{"compound": "vanadium sulfide VS2", "system": "2D sheet, in-plane εxx = εyy = +2%", "method": "GGA-PBE", "net magnetic moment [μB/atom]": 0.33}
{"compound": "GdPtHgCd", "space_group": "F-43m", "system": "+2.4% uniaxial strain along [111]", "method": "GGA-PBE", "net magnetic moment [μB/atom]": 1.79}
{"compound": "CuF2", "space_group": "Pbca", "system": "+0.5% uniaxial strain along [100]", "method": "LDA+U", "net magnetic moment [μB/atom]": 0.00}
{"compound": "cadmium zinc chromium oxide CdZnCrO4", "space_group": "#95", "method": "r²SCAN", "net magnetic moment [μB/atom]": 0.29}
{"compound": "manganese sulfide MnS2", "space_group": "#58", "system": "-0.75% [100] uniaxial strain", "method": "r²SCAN", "net magnetic moment [μB/atom]": 0.00}
{"compound": "AsFeO2S", "space_group": "#25", "method": "optB88-vdW", "net magnetic moment [μB/atom]": 0.56}
{"compound": "Mn2SeTe", "space_group": "#187", "method": "BLYP", "net magnetic moment [μB/atom]": 0.00}
{"compound": "intermetallic Co3Au3Sn2", "space_group": "#187", "method": "GGA-PBEsol", "net magnetic moment [μB/atom]": 0.40}
{"compound": "titanium vanadium oxide TiVO4", "space_group": "#119", "system": "(001) biaxial strain, ε = +1.2%", "method": "LDA", "net magnetic moment [μB/atom]": 0.14}
{"compound": "O'3-NiNaO2", "method": "vdW-DF", "remark": "not the ground state", "net magnetic moment [μB/atom]": 0.00}
{"compound": "vanadium tungsten antimonide VWSb2", "space_group": "#164", "method": "GGA-PBE", "net magnetic moment [μB/atom]": 0.22}
{"compound": "copper iron vanadium oxide CuFeV2O7", "space_group": "#5", "system": "(010) biaxial strain, ε = +1.6%", "method": "GGA-PBEsol", "net magnetic moment [μB/atom]": 0.45}